DFT results

r2SCAN+rVV10 predicts that LiGaI3 in P21/m has a shear modulus G of 9.4 GPa, a tensile modulus of 23.5 GPa, a ν of 0.24, a volumetric mass density of 4.52 g/cc, a bulk modulus B of 15.2 GPa and a universal elastic anisotropy (AU) of 0.12.